First-principles data

crystal; symmetry; case; functional; potential energy over the perfect crystal's (at 292.4 fs) [eV]; potential energy over the perfect crystal's (at 437.7 fs) [eV]
AlN; P63mc; recoiling N atom, wurtzite structure, bonded to 4 Al, 192-atom cell at 0 K, kicked about 3° off [000-1], 3° from pointing at a bonded neighbour, on a line that passes 0.1 Å from the Al atom 1.9 Å ahead, one trajectory after a recoil of 117 eV; r2SCAN molecular dynamics; 32.68; 25.57